Computed values

Task: estimate the HSE result for nitrogen incorporated on the oxygen sublattice neighboring silicon incorporated on the aluminum sublattice in theta-aluminum oxide [C2/m] (most favourable atomic arrangement for each defect charge) (remark: the pair may not be bound; not checked against measurements).
Answer: relaxation volume (charge +2, Fermi level at the valence band top) 2.6 Å³, relaxation volume (charge +2, Fermi level at the conduction band bottom) 17.2 Å³, slope of the formation energy with tensile biaxial strain in the (001) plane (charge +2, Fermi level at the valence band top) -223 meV/% and slope of the formation energy with tensile strain under uniaxial stress along [100] (charge +2, Fermi level at the valence band top) -134 meV/%